Relaxed structures from a DFT study of N on O's site next to interstitial H in MgO (Fm-3m)

They can include metastable forms, forms that only their symmetry keeps from distorting, and reference structures, such as a clean host or a free molecule. Many lattices were held, and may come from another functional. Learned potentials proposed many of the starting structures, and made any amorphous part.

A supercell with the defect (1 H, 80 Mg, 1 N and 79 O atoms, charge -1, net moment 1 μB), relaxed in HSE06:
161
Lattice="4.2038 8.4076 -8.4076 8.4076 8.4076 4.2038 8.4076 -8.4076 4.2038" pbc="T T T"
O 8.412 4.201 -6.299
Mg 4.18 6.327 -6.298
Mg 6.312 8.42 -6.301
O 6.366 6.365 -6.235
O 8.404 2.106 -4.205
Mg 10.506 2.102 -4.206
O 12.608 2.107 -4.201
Mg 4.198 4.198 -4.198
O 6.305 4.203 -4.206
Mg 8.41 4.205 -4.202
O 10.511 4.203 -4.202
Mg 12.611 4.201 -4.202
O 4.198 6.306 -4.206
Mg 6.31 6.311 -4.195
O 8.421 6.306 -4.191
Mg 10.512 6.306 -4.196
O 6.306 8.419 -4.194
Mg 8.41 8.408 -4.202
O 10.513 8.407 -4.202
O 8.409 10.511 -4.205
Mg 10.507 10.507 -4.204
O 12.607 10.502 -4.203
O 10.5 12.608 -4.204
O 12.504 14.778 -4.228
H 13.697 13.697 -3.202
O 8.404 0 -2.102
Mg 10.504 0.003 -2.107
O 12.606 0.003 -2.098
O 2.101 2.104 -2.101
Mg 4.203 2.096 -2.103
O 6.312 2.109 -2.103
Mg 8.408 2.104 -2.102
O 10.508 2.096 -2.108
Mg 12.611 2.103 -2.102
O 14.716 2.108 -2.097
O 4.201 4.205 -2.106
Mg 6.308 4.204 -2.102
O 8.406 4.201 -2.108
Mg 10.511 4.205 -2.097
O 12.618 4.2 -2.108
Mg 14.715 4.203 -2.102
O 6.297 6.305 -2.112
Mg 8.413 6.306 -2.098
O 10.515 6.305 -2.101
Mg 12.612 6.306 -2.098
O 14.723 6.305 -2.113
Mg 6.308 8.409 -2.103
O 8.405 8.408 -2.108
Mg 10.509 8.405 -2.098
O 12.617 8.41 -2.109
Mg 14.714 8.405 -2.101
Mg 8.407 10.505 -2.102
O 10.498 10.507 -2.109
Mg 12.606 10.499 -2.097
O 14.715 10.5 -2.095
Mg 10.497 12.606 -2.099
Mg 14.735 12.59 -2.093
O 12.554 12.558 -2.048
O 10.496 -4.204 0.01
Mg 6.302 -2.101 -0.001
O 8.404 -2.102 0.003
Mg 10.503 -2.104 0
O 2.105 0.034 0.034
Mg 4.208 0.003 -0.004
O 6.313 0.004 0.004
Mg 8.405 0.002 -0.001
O 10.506 -0.004 -0.004
Mg 12.612 0.003 -0.001
Mg 2.103 2.099 -0.003
O 4.208 2.109 0.001
Mg 6.308 2.104 -0.001
O 8.404 2.096 -0.005
Mg 10.51 2.104 0
O 12.616 2.096 -0.007
Mg 14.714 2.104 0.002
Mg 4.205 4.203 -0.003
O 6.3 4.201 -0.007
Mg 8.415 4.21 0.004
O 10.511 4.169 -0.034
Mg 12.609 4.208 0.002
O 14.724 4.201 -0.007
Mg 16.814 4.202 -0.003
Mg 6.309 6.306 -0.002
O 8.374 6.304 -0.035
Mg 10.511 6.306 0.046
O 12.65 6.306 -0.036
Mg 14.712 6.306 0
O 16.813 6.306 -0.002
Mg 18.896 6.313 -0.01
Mg 8.412 8.403 0.003
O 10.51 8.44 -0.035
Mg 12.608 8.402 0.006
O 14.721 8.409 -0.004
Mg 16.812 8.413 -0.002
O 18.894 8.424 0.001
Mg 10.508 10.506 0.001
O 12.614 10.505 0.006
Mg 14.711 10.507 0.002
Mg 6.304 -4.204 2.103
O 8.405 -4.203 2.105
Mg 10.506 -4.209 2.101
Mg 4.215 -2.095 2.108
O 6.314 -2.102 2.112
Mg 8.405 -2.102 2.104
O 10.507 -2.102 2.1
Mg 12.61 -2.102 2.098
O 4.219 0.014 2.109
Mg 6.307 0.002 2.103
O 8.408 -0.003 2.103
Mg 10.51 0.001 2.096
O 12.61 -0.004 2.097
Mg 4.207 2.103 2.101
O 6.303 2.098 2.102
Mg 8.411 2.102 2.097
O 10.51 2.085 2.089
Mg 12.611 2.104 2.099
O 14.722 2.096 2.1
O 4.204 4.203 2.098
Mg 6.306 4.208 2.096
O 8.374 4.17 2.101
Mg 10.518 4.249 2.095
O 12.656 4.17 2.091
Mg 14.713 4.204 2.098
O 16.813 4.205 2.101
O 6.289 6.306 2.088
Mg 8.453 6.313 2.096
N 10.512 6.308 2.096
Mg 12.57 6.304 2.093
O 14.717 6.306 2.102
Mg 16.808 6.306 2.103
O 18.903 6.306 2.11
Mg 10.509 8.365 2.093
O 12.648 8.44 2.104
Mg 14.711 8.407 2.101
O 8.373 8.45 2.092
Mg 10.555 6.351 4.124
O 10.511 -4.204 4.201
O 8.411 -2.102 4.204
Mg 10.51 -2.102 4.202
O 12.608 -2.103 4.194
Mg 8.407 -0.001 4.204
O 10.51 -0.003 4.2
Mg 12.617 -0.002 4.199
O 14.709 -0.001 4.195
Mg 10.517 2.082 4.194
O 12.628 2.081 4.204
Mg 14.715 2.098 4.202
O 16.81 2.109 4.199
O 10.575 4.098 4.18
Mg 8.389 4.186 4.173
Mg 12.622 4.2 4.192
O 14.719 4.202 4.208
Mg 16.811 4.202 4.205
O 12.647 6.308 4.238
Mg 12.613 -2.102 6.298
O 12.609 -0.001 6.302
Mg 14.716 -0.002 6.303
Mg 12.614 2.1 6.302
O 14.706 2.11 6.306
Mg 16.815 2.099 6.303
Mg 16.811 0.01 8.395
